DFT results

[DFT (r2SCAN)] CuZn2AlS4 in I-4: E_form = -0.97 eV/atom
[DFT (r2SCAN)] Al4 Ba3 Zn1 in Pmmn: E_form = -0.28 eV/atom
[hybrid DFT (HSE06)] P2 Sr1 Zn2 in P3̄m1: E_form = -0.81 eV/atom
[DFT (r2SCAN)] spinel CoFe₂O₄: E_form = -1.52 eV/atom [experiment: formation enthalpy = -1088.7 kJ/mol (cubic, 298 K)]